r²SCAN gives Sr2GeSe4 (P21/m) a mean distance from Sr to its 11 nearest neighbours of 3.487 Å.